formula & symmetry & method & result \\
\hline
Hf$_{4}$N$_{5}$ (31$\bar{2}$) surface & No. 12 & r²SCAN & specific surface energy 1.51 J m⁻² \\
SrGe(PO$_{4}$)$_{2}$ & No. 15 & r²SCAN & shear modulus G 57 GPa; Young's modulus 140 GPa \\
BaSb2Se4 & P21/c & r²SCAN+rVV10 & bulk modulus K 31 GPa \\
PbY$_{4}$Ti$_{3}$O$_{14}$ & No. 166 & r²SCAN & bulk modulus K 187 GPa \\